Calculated properties

Calculations on an O atom (bonded to 2 Ga and 1 Zn; 3.06 Å from the defect) at interstitial H (charge +1; as a hydroxyl; nearest metals Ga at 2.3 Å, Zn at 2.6 Å, Zn at 2.6 Å, Ga at 3.0 Å and Zn at 3.3 Å) in amorphous Ga-Zn oxide (Ga:Zn = 2:1) with LAK on r2SCAN geometries (remark: such values missed their lab check; a learned potential made the glass) yield an electric quadrupole coupling constant C_Q of the O-17 nucleus of 4.45 MHz.
With HSE06 on r2SCAN geometries, we obtain for an O atom (bonded to 1 In, 1 Ga and 1 Zn; 3.35 Å from the defect) at an O vacancy (charge +2; the missing O was bonded to 1 In, 1 Ga and 1 Zn; nearest metals Ga at 2.4 Å, Zn at 2.6 Å, In at 2.6 Å, Ga at 2.8 Å and Ga at 2.9 Å) in a-In–Ga–Zn–O with cation ratio In:Ga:Zn = 1:4:1 (remark: such values missed their lab check; a learned potential made the glass) an electric quadrupole coupling constant C_Q of the O-17 nucleus of 5.72 MHz.
Calculations on an O atom (bonded to 1 Ga and 2 Zn; 3.84 Å from the defect) at interstitial H (charge +1; as a hydroxyl; nearest metals Zn at 2.3 Å, Zn at 2.4 Å, Zn at 2.5 Å, Ga at 2.8 Å and Zn at 2.8 Å) in a-In–Ga–Zn–O with cation ratio In:Ga:Zn = 1:3:6 with LAK on r2SCAN geometries (remark: such values missed their lab check; a learned potential made the glass) yield an electric quadrupole coupling constant C_Q of the O-17 nucleus of -4.31 MHz.
Calculations on an O atom (bonded to 3 Ga; 2.88 Å from the defect) at an O vacancy (charge 0; the missing O was bonded to 1 Ga and 3 Zn; nearest metals Ga at 1.4 Å, Zn at 2.0 Å, Zn at 2.4 Å, Zn at 2.5 Å and Ga at 3.4 Å) in amorphous Ga-Zn oxide (Ga:Zn = 1:2) with HSE06 on r2SCAN geometries (remark: such values missed their lab check; a learned potential made the glass; includes a lasting rearrangement of the glass) yield an electric quadrupole coupling constant C_Q of the O-17 nucleus of 5.69 MHz.
With LAK on r2SCAN geometries, we obtain for an O atom (bonded to 3 In at 2.06 to 2.13 Å) in amorphous In-Zn oxide (In:Zn = 2:1) (defect-free, quenched sample 8) (remark: such values missed their lab check; a learned potential made the glass) an electric quadrupole coupling constant C_Q of the O-17 nucleus of 3.48 MHz.
With r2SCAN with semicore states, we obtain for an O atom (bonded to 2 Ga and 1 Zn at 1.84 to 1.94 Å) in amorphous GaZnO_x (Ga/Zn = 1/1) (defect-free quenched configuration #8) (remark: such values missed their lab check; a learned potential made the glass) an electric quadrupole coupling constant C_Q of the O-17 nucleus of 5.48 MHz.
Calculations on an O atom (bonded to 4 In; 3.12 Å from the defect) at an O vacancy (charge +2; the missing O was bonded to 3 In; nearest metals In at 2.3 Å, In at 2.3 Å, In at 2.6 Å, In at 3.0 Å and In at 3.5 Å) in amorphous In2O3 (a-In2O3) with r²SCAN (remark: such values missed their lab check; a learned potential made the glass; includes a lasting rearrangement of the glass) yield an electric quadrupole coupling constant C_Q of the O-17 nucleus of 3.58 MHz and a quadrupolar asymmetry of 0.35.
Calculations on an O atom (bonded to 4 In; 3.11 Å from the defect) at interstitial H (charge -1; as H on metal; nearest metals In at 1.8 Å, In at 1.9 Å, In at 3.0 Å, In at 3.5 Å and Zn at 3.6 Å) in amorphous InZnO_x (In/Zn = 5/1) with HSE06 on r2SCAN geometries (remark: such values missed their lab check; a learned potential made the glass; usually not the lowest form at this charge) yield an electric quadrupole coupling constant C_Q of the O-17 nucleus of -1.42 MHz.
With HSE06 on r2SCAN geometries, we obtain for an O atom (bonded to 3 Ga; 3.79 Å from the defect) at interstitial H (charge +1; as a hydroxyl; nearest metals Ga at 2.4 Å, Ga at 2.5 Å, Ga at 2.6 Å, Ga at 2.8 Å and Ga at 3.1 Å) in amorphous InGaO_x (In/Ga = 1/5) (remark: such values missed their lab check; a learned potential made the glass; includes a lasting rearrangement of the glass) an electric quadrupole coupling constant C_Q of the O-17 nucleus of 6.90 MHz.
Calculations on an O atom (bonded to 1 In and 2 Zn; 2.98 Å from the defect) at an O vacancy (charge +2; the missing O was bonded to 2 In and 2 Zn; nearest metals In at 2.4 Å, In at 2.7 Å, Zn at 2.7 Å, Zn at 2.7 Å and Zn at 2.7 Å) in amorphous InZnO_x (In/Zn = 1/1) with r²SCAN (remark: such values missed their lab check; a learned potential made the glass) yield an electric quadrupole coupling constant C_Q of the O-17 nucleus of -3.93 MHz and a quadrupolar asymmetry of 0.88.
Calculations on an O atom (bonded to 3 Ga; 2.74 Å from the defect) at an O vacancy (charge +2; the missing O was bonded to 3 Ga; nearest metals Ga at 2.0 Å, Ga at 2.1 Å, Ga at 2.7 Å, Ga at 2.7 Å and Zn at 3.2 Å) in amorphous Ga-Zn oxide (Ga:Zn = 5:1) with r²SCAN (remark: such values missed their lab check; a learned potential made the glass) yield an electric quadrupole coupling constant C_Q of the O-17 nucleus of 4.48 MHz and a quadrupolar asymmetry of 0.48.
Calculations on an O atom (bonded to 1 In and 2 Zn; 3.10 Å from the defect) at an O vacancy with one H 3.0 Å away (charge -1; as H on metal; the missing O was bonded to 2 In and 1 Zn; the metals nearest to the vacant site are In at 1.4 Å, In at 2.4 Å, Zn at 2.6 Å, Ga at 3.1 Å and In at 3.7 Å) in low-density amorphous InGaZnO4 (4.75 g/cm³) with r²SCAN (remark: such values missed their lab check; a learned potential made the glass; metals trap two of the electrons, and in HSE06 such forms are almost never as stable as charge +1) yield an electric quadrupole coupling constant C_Q of the O-17 nucleus of 4.80 MHz and a quadrupolar asymmetry of 0.53.
With LAK on r2SCAN geometries, we obtain for an O atom (bonded to 1 In, 1 Ga and 2 Zn; 2.87 Å from the defect) at interstitial H (charge +1; as a hydroxyl; nearest metals Ga at 2.4 Å, In at 2.5 Å, In at 2.5 Å, Zn at 2.7 Å and Ga at 2.9 Å) in a-In–Ga–Zn–O with cation ratio In:Ga:Zn = 1:3:2 (remark: such values missed their lab check; a learned potential made the glass) an electric quadrupole coupling constant C_Q of the O-17 nucleus of -3.43 MHz.
Calculations on an O atom (bonded to 2 In, 1 Ga and 1 Zn at 1.83 to 2.29 Å) in a-In–Ga–Zn–O with cation ratio In:Ga:Zn = 1:1:2 (defect-free quenched configuration #8) with r2SCAN with semicore states (remark: such values missed their lab check; a learned potential made the glass) yield an electric quadrupole coupling constant C_Q of the O-17 nucleus of 2.49 MHz.
Calculations on an O atom (neighbours Ga at 1.91 Å (which has 5 O), Zn at 1.97 Å (4 O), Ga at 1.98 Å (4 O), In at 2.23 Å (6 O); 2.34 Å from the defect) at an O vacancy (charge 0; the missing O was bonded to 1 In, 2 Ga and 1 Zn; nearest metals In at 1.6 Å, Ga at 1.6 Å, Ga at 2.7 Å, Zn at 3.1 Å and Ga at 3.2 Å) in a-In–Ga–Zn–O with cation ratio In:Ga:Zn = 3:2:1 with r²SCAN (remark: such values missed their lab check; a learned potential made the glass; the structure isn't a minimum in HSE06; the sign means little, as η is near 1) yield an electric quadrupole coupling constant C_Q of the O-17 nucleus of -2.14 MHz and a quadrupolar asymmetry of 0.90.
Calculations on an O atom (bonded to 1 In, 2 Ga and 1 Zn; 2.86 Å from the defect) at interstitial H (charge -1; as a hydroxyl; nearest metals Zn at 2.6 Å, Ga at 2.7 Å, In at 2.7 Å, In at 2.7 Å and Zn at 3.1 Å) in a-In–Ga–Zn–O with cation ratio In:Ga:Zn = 2:1:1 with r²SCAN (remark: such values missed their lab check; a learned potential made the glass; it may ionize in a larger cell; metals trap two of the electrons, and in HSE06 such forms are almost never as stable as charge +1) yield an electric quadrupole coupling constant C_Q of the O-17 nucleus of -1.41 MHz and a quadrupolar asymmetry of 0.74.
Calculations on an O atom (bonded to 2 In and 2 Ga; to 2 In and 1 Ga without the defect; 3.39 Å from the defect) at an O vacancy (charge +2; the missing O was bonded to 1 In and 2 Ga; nearest metals Ga at 1.8 Å, In at 1.9 Å, Ga at 2.9 Å, Ga at 3.2 Å and In at 3.7 Å) in amorphous InGaO_x (In/Ga = 1/1) with LAK on r2SCAN geometries (remark: such values missed their lab check; a learned potential made the glass) yield an electric quadrupole coupling constant C_Q of the O-17 nucleus of 2.61 MHz.
With HSE06 on r2SCAN geometries, we obtain for an O atom (bonded to 4 In; 2.73 Å from the defect) at an O vacancy holding one H (charge +1; as H on metal; the missing O was bonded to 4 In; nearest metals In at 2.1 Å, In at 2.1 Å, In at 2.4 Å, In at 2.5 Å and Ga at 3.4 Å) in amorphous InGaO_x (In/Ga = 2/1) (remark: such values missed their lab check; a learned potential made the glass) an electric quadrupole coupling constant C_Q of the O-17 nucleus of 3.77 MHz.
Calculations on an O atom (bonded to 4 Zn; 3.03 Å from the defect) at an O vacancy (charge 0; the missing O was bonded to 4 Zn; nearest metals Zn at 1.6 Å, Zn at 1.7 Å, Zn at 1.8 Å, Zn at 1.8 Å and Ga at 3.5 Å) in a-In–Ga–Zn–O with cation ratio In:Ga:Zn = 1:1:4 with LAK on r2SCAN geometries (remark: such values missed their lab check; a learned potential made the glass) yield an electric quadrupole coupling constant C_Q of the O-17 nucleus of 3.01 MHz.
With LAK on r2SCAN geometries, we obtain for an O atom (bonded to 3 Ga; 3.35 Å from the defect) at interstitial H (charge +1; as a hydroxyl; nearest metals Ga at 2.4 Å, Ga at 2.5 Å, Ga at 2.5 Å, Ga at 2.6 Å and Ga at 3.0 Å) in amorphous Ga2O3 (remark: such values missed their lab check; a learned potential made the glass) an electric quadrupole coupling constant C_Q of the O-17 nucleus of 5.94 MHz.
Calculations on an O atom (bonded to 1 In, 1 Ga and 2 Zn; 2.46 Å from the defect) at an O vacancy with one H 2.6 Å away (charge -1; as H on metal; the missing O was bonded to 3 In and 1 Zn; the metals nearest to the vacant site are In at 1.8 Å, Zn at 2.3 Å, In at 2.3 Å, In at 2.6 Å and Zn at 2.8 Å) in a-In–Ga–Zn–O with cation ratio In:Ga:Zn = 2:1:3 with HSE06 on r2SCAN geometries (remark: such values missed their lab check; a learned potential made the glass; it may ionize in a larger cell; metals trap two of the electrons, and in HSE06 such forms are almost never as stable as charge +1) yield an electric quadrupole coupling constant C_Q of the O-17 nucleus of 3.13 MHz.
With r²SCAN, we obtain for an O atom (bonded to 2 In and 2 Zn; 2.50 Å from the defect) at an O vacancy (charge +2; the missing O was bonded to 4 Zn; nearest metals Zn at 2.0 Å, Zn at 2.1 Å, Zn at 2.3 Å, Zn at 2.5 Å and Zn at 3.3 Å) in amorphous In-Zn oxide (In:Zn = 1:5) (remark: such values missed their lab check; a learned potential made the glass; includes a lasting rearrangement of the glass) an electric quadrupole coupling constant C_Q of the O-17 nucleus of 3.15 MHz and a quadrupolar asymmetry of 0.22.
Calculations on an O atom (bonded to 4 In; 3.51 Å from the defect) at an O vacancy (charge +2; the missing O was bonded to 4 In; nearest metals In at 2.5 Å, In at 2.6 Å, In at 2.7 Å, In at 2.8 Å and Ga at 2.9 Å) in amorphous In-Ga oxide (In:Ga = 3:1) with HSE06 on r2SCAN geometries (remark: such values missed their lab check; a learned potential made the glass; the sign means little, as η is near 1) yield an electric quadrupole coupling constant C_Q of the O-17 nucleus of -3.52 MHz.
Calculations on an O atom (bonded to 2 Ga and 1 Zn; 3.55 Å from the defect) at interstitial H (charge +1; as a hydroxyl; nearest metals Ga at 2.4 Å, Ga at 2.4 Å, Zn at 2.6 Å, Zn at 2.7 Å and In at 2.8 Å) in a-In–Ga–Zn–O with cation ratio In:Ga:Zn = 1:2:1 with HSE06 on r2SCAN geometries (remark: such values missed their lab check; a learned potential made the glass) yield an electric quadrupole coupling constant C_Q of the O-17 nucleus of 5.97 MHz.
With LAK on r2SCAN geometries, we obtain for an O atom (bonded to 1 In and 2 Ga at 1.84 to 2.18 Å) in a-In–Ga–Zn–O with cation ratio In:Ga:Zn = 2:3:1 (defect-free quenched configuration #7) (remark: such values missed their lab check; a learned potential made the glass) an electric quadrupole coupling constant C_Q of the O-17 nucleus of 5.45 MHz.
Calculations on an O atom (bonded to 3 In and 1 Zn at 2.03 to 2.41 Å) in a-In–Ga–Zn–O with cation ratio In:Ga:Zn = 2:1:2 (defect-free quenched configuration #6) with r2SCAN with semicore states (remark: such values missed their lab check; a learned potential made the glass) yield an electric quadrupole coupling constant C_Q of the O-17 nucleus of 2.16 MHz.
Calculations on an O atom (neighbours Ga at 1.89 Å (which has 5 O), In at 2.11 Å (4 O), In at 2.42 Å (6 O), In at 2.61 Å (6 O); 2.82 Å from the defect) at an O vacancy with one H 2.5 Å away (charge -1; as H on metal; the missing O was bonded to 2 In, 1 Ga and 1 Zn; the metals nearest to the vacant site are In at 1.8 Å, In at 1.9 Å, In at 2.7 Å, In at 3.3 Å and Ga at 3.6 Å) in amorphous In-Ga-Zn oxide (In:Ga:Zn = 5:1:3) with LAK on r2SCAN geometries (remark: such values missed their lab check; a learned potential made the glass; it may ionize in a larger cell; metals trap two of the electrons, and in HSE06 such forms are almost never as stable as charge +1) yield an electric quadrupole coupling constant C_Q of the O-17 nucleus of -2.41 MHz and a quadrupolar asymmetry of 0.69.
Calculations on an O atom (bonded to 3 In and 1 Zn; to 4 In without the defect; 3.05 Å from the defect) at an O vacancy holding one H (charge -1; as H on metal; the missing O was bonded to 4 In; nearest metals In at 2.0 Å, In at 2.4 Å, Zn at 2.6 Å, In at 2.8 Å and In at 2.8 Å) in a-In–Ga–Zn–O with cation ratio In:Ga:Zn = 10:1:1 with r²SCAN (remark: such values missed their lab check; a learned potential made the glass; it may ionize in a larger cell; metals trap two of the electrons, and in HSE06 such forms are almost never as stable as charge +1; includes a lasting rearrangement of the glass) yield an electric quadrupole coupling constant C_Q of the O-17 nucleus of 3.75 MHz and a quadrupolar asymmetry of 0.52.
Calculations on an O atom (bonded to 3 In and 1 Ga; 3.48 Å from the defect) at an O vacancy with one H 2.8 Å away (charge -1; as H on metal; the missing O was bonded to 3 In and 1 Ga; the metals nearest to the vacant site are Ga at 1.4 Å, In at 2.0 Å, In at 2.5 Å, In at 3.6 Å and Ga at 3.9 Å) in amorphous In-Ga-Zn oxide (In:Ga:Zn = 3:1:1) with r²SCAN (remark: such values missed their lab check; a learned potential made the glass; metals trap two of the electrons, and in HSE06 such forms are almost never as stable as charge +1) yield an electric quadrupole coupling constant C_Q of the O-17 nucleus of 1.99 MHz and a quadrupolar asymmetry of 0.62.
Calculations on an O atom (bonded to 4 Zn; 2.93 Å from the defect) at an O vacancy (charge +2; the missing O was bonded to 4 Zn; nearest metals Zn at 2.1 Å, Zn at 2.6 Å, Zn at 2.7 Å, Zn at 2.8 Å and Zn at 3.4 Å) in amorphous GaZnO_x (Ga/Zn = 1/5) with LAK on r2SCAN geometries (remark: such values missed their lab check; a learned potential made the glass) yield an electric quadrupole coupling constant C_Q of the O-17 nucleus of -2.35 MHz.
Calculations on an O atom (bonded to 3 In and 1 Zn; 3.49 Å from the defect) at an O vacancy holding one H (charge -1; as H on metal; the missing O was bonded to 3 In; nearest metals In at 2.0 Å, In at 2.1 Å, In at 2.3 Å, In at 3.1 Å and In at 3.3 Å) in a-In–Ga–Zn–O with cation ratio In:Ga:Zn = 4:1:1 with r²SCAN (remark: such values missed their lab check; a learned potential made the glass; metals trap two of the electrons, and in HSE06 such forms are almost never as stable as charge +1; includes a lasting rearrangement of the glass; the sign means little, as η is near 1) yield an electric quadrupole coupling constant C_Q of the O-17 nucleus of -3.16 MHz and a quadrupolar asymmetry of 0.91.